rMS-RPBEl run on cubic dititanium carbide finished: V/N = 13.4 Å3/atom
DD-r2SCANH run on Ba3SiSe4O [No. 160] finished: calculated bandgap energy = 4.24 eV